orthorhombic PbLa$_{2}$O$_{4}$ [Cmcm] / MACE-MPA-0 (machine-learned potential) / atomic volume 18 Å^3/atom
Ru5Rh2 [C2/m] / DFT (r2SCAN) / shortest interatomic distance 2.631 Å
LiIrGa$_{2}$, film with its surfaces parallel to the (110) planes, t ≈ 8 Å, outermost Li atoms replaced with Ag / RPBE / theoretical VBM–CBM gap 0.0 eV
tetragonal SnCuO$_{2}$ [P4mm], two-dimensional (2D) nanosheet, thickness 1 layer / MACE-MPA-0 (machine-learned potential) (remark: doubtful: it includes the strain energy of another functional's geometry) / ΔH$_{f}$ -1.0 eV/atom
trigonal WMoSTe$_{3}$ [P3m1], neutral vacancy on the S sublattice, vs. pure elements, 24 atoms/cell / DFT (PBE) (remark: doubtful: it includes the strain energy of another functional's geometry) / formation enthalpy 3.1 eV
monoclinic Zn$_{6}$SeTe$_{5}$ [C2], (100) slab, t$_{film}$ = 19.1 Å / DFT (PBE) (remark: doubtful: it includes the strain energy of another functional's geometry) / specific surface energy 0.2 J m⁻²
Cu2HgZn [Pmmm] / PW91 / density of states within about 0.2 eV of the Fermi energy 0.237 states/eV per atom / average v$_{F}$ 12.19 10⁵ m/s
Al6As2PSb3 [P31m] / GW (G0W0@PBE) / theoretical VBM–CBM gap 1.1 eV
cubic AlAs, substitutional Se on the As site, substitution level 1/16 / mBJ (remark: doubtful) / net spin magnetisation per cell 0.008 Bohr magnetons / maximum local spin moment 0.000 Bohr magnetons
TiTaO4 [Cmmm], (010) surface, 10.1 Å film / r2SCAN+rVV10 (remark: doubtful: it includes the strain energy of another functional's geometry) / specific surface energy 0.9 J m⁻²
orthorhombic FeCoNi$_{2}$ [Pmmm], (110) slab, t$_{film}$ = 6.0 Å / DFT (PBEsol) / magnetic moment per atom 1.5 μ_B/atom
orthorhombic In$_{3}$Al$_{2}$As$_{5}$ [Imm2], (100) slab, t$_{film}$ = 4.2 Å / DFT (LDA) (remark: doubtful: it includes the strain energy of another functional's geometry) / specific surface energy 0.6 J m⁻²